First-principles data

Crystal, System, Functional, Remark, Result
tetragonal (P42/nmc) Hf0.5Zr0.5O2:Al with Al at a cation-site fraction of 12.5% and compensating V_O at an O-site fraction of 3.12%, "clamped to the polar phase's (111) plane at +2% biaxial strain, in its own lowest orientation, one quasi-random Hf14Zr14Al4O62 cell", r²SCAN+rVV10, "the tetragonal cell is distorted, and is tetragonal only on average", density (ρ) 7.562 g/cm³; effective phonon frequency of the polar modes 266 cm-1
"polar orthorhombic ZrO2 whose cation sites are 3.12% La and 3.12% Y, with 1.56% of the O sites vacant to compensate", "stress-free, one quasi-random Zr30LaYO63 cell", r²SCAN+rVV10, -, density (ρ) 6.005 g/cm³; effective phonon frequency of the polar modes 297 cm-1
Cd-substituted polar orthorhombic Hf0.5Zr0.5O2 with Cd on 9.38% of cation sites and 4.69% of the O sites vacant to compensate it, "stress-free, one quasi-random Zr15Hf14Cd3O61 cell", r²SCAN+rVV10, the polar phase is strongly distorted; a more distorted form of the stress-free polar phase is lower, density (ρ) 7.935 g/cm³; effective phonon frequency of the polar modes 261 cm-1
monoclinic (P21/c) ZrO2 with Al on 6.25% of cation sites and F on 3.12% of anion sites, "stress-free, one quasi-random Zr30Al2O62F2 cell", r²SCAN+rVV10, -, density (ρ) 5.688 g/cm³; effective phonon frequency of the polar modes 346 cm-1
"solid Ti(C5H4SiMe3)(C7H7) (C5H4SiMe3 has SMILES C[Si](C)(C)c1cc[cH-]c1, C7H7 has SMILES C1=CC=C[CH-]C=C1)", "molecular crystal, space group P21/c, 4 formula units per primitive cell, hypothetical packing copied from the Zr analogue", rev-vdW-DF2, -, D_calc 1.325 g/cm³; unit-cell length along the unique axis 10.934 Å; lowest non-acoustic phonon frequency at the Gamma point 22 cm-1
monoclinic (P21/c) ZrO2 with Sc on 6.25% of the cation sites and Mo on 3.12% of the cation sites, "stress-free, one quasi-random Zr29Sc2MoO64 cell", r²SCAN+rVV10, -, density (ρ) 5.745 g/cm³; effective phonon frequency of the polar modes 346 cm-1
solid In(dmap)2Cl, "molecular crystal, space group P-1, 2 formula units per primitive cell, hypothetical packing copied from the Ga analogue", rev-vdW-DF2, -, D_calc 1.580 g/cm³
Er-doped monoclinic HfO2 (P21/c) with Er on 6.25% of cation sites and charge-compensating vacancies on 1.56% of O sites, "clamped to the polar phase's (111) plane at -2% biaxial strain, in its own lowest orientation, one quasi-random Hf30Er2O63 cell", r²SCAN+rVV10, the monoclinic phase is strongly distorted, density (ρ) 10.138 g/cm³; effective phonon frequency of the polar modes 300 cm-1